According to PBEsol, LiZnAs in P6_3mc, #186 has a bulk modulus of 63 GPa.
According to LDA, NbW3 in P4/mmm has a bulk modulus of 300 GPa.
At the PBEsol level, HfTa3Cr8 in P-4m2, #115 shows a bulk modulus of 247 GPa.
According to PBEsol, SrCaMgGa in F-43m, #216 has a bulk modulus of 30 GPa.
According to PET-MAD-S 1.6 (machine-learned potential), MgHfIrAl in F-43m has a bulk modulus of 140 GPa.
According to PET-MAD-S 1.6 (machine-learned potential), MgLaAg2Cu2 in P-3m1, #164 has a bulk modulus of 74 GPa.
At the PET-OMat-S (machine-learned potential) level, Cd4MgBeSe5Te in Cm shows a bulk modulus of 45 GPa.
According to PBEsol, MgTe in Fm-3m, #225 has a bulk modulus of 50 GPa.
According to rVV10, PbMgSe2 in R3m has a bulk modulus of 37 GPa.
At the PBEsol level, Sr3CaN2Br2 in Pm, #6 shows a bulk modulus of 52 GPa.
At the PBEsol level, MgZnSe2 in P3m1, #156 shows a bulk modulus of 55 GPa.
According to PBEsol, NaHSe in R-3m, #166 has a bulk modulus of 21 GPa.